HSE run on Ba5In [P4/mmm] finished: stiffness matrix element C33 = 14.84 GPa, stiffness matrix element C44 = 8.22 GPa, Poisson's ratio (Hill) = 0.216, longitudinal sound velocity v_l (polycrystalline) = 2.304 km/s, v_t (polycrystal) = 1.387 km/s, θ_D from elastic constants = 117.7 K